{"compound": "Ba₂Ga₅Ru₂", "space_group": "#123", "method": "r2SCAN", "remark": "metallic, and in good metals electrons carry most of the heat", "Pugh ratio (K/G)": 2.34, "longitudinal sound velocity v_L [km s⁻¹]": 3.89, "transverse acoustic velocity [km s⁻¹]": 2.03, "mean sound speed [km s⁻¹]": 2.27, "θ_D [K]": 228, "κ_ph,min [W/m·K]": 0.50}